DFT results

compound & symmetry & method & remark & SrPb$_3$–BaPb$_3$ mixing energy (Pm-3m endmembers as reference) [meV atom⁻¹] \\
\hline
cubic Pb$_6$SrBa & Fm-3m & PBE+D3(BJ) & doubtful: the cell and its end members may not have kept one structure & 5.554 \\